DFT-HSE06 gives Al on Sn's site next to Ga on Sn's site in rutile SnO2 in P42/mnm (charge -1, spin 1/2, about Cs symmetry, nucleus: Sn with 6 O at 2.06 to 2.09 Å, 4.75 Å from the atom with the most spin) (remark: the isotropic part lacks core polarization) a smallest-magnitude principal value of the ¹¹⁹Sn hyperfine tensor of 14.9 MHz, an intermediate-magnitude principal value of the ¹¹⁹Sn hyperfine tensor of 14.9 MHz and an A(¹¹⁹Sn) principal value (largest in magnitude) of 16.3 MHz.